Computed values

compound  method  shortest bond from adsorbate O to surface W [Å]  shortest bond from adsorbate C to surface W [Å]  O-C bond length within the adsorbate [Å]  longest C-C bond length within the adsorbate [Å]
cyclo-CCH(O)CHCCHCH adsorbed on W(110)  rev-vdW-DF2  2.09  2.16  1.51  1.52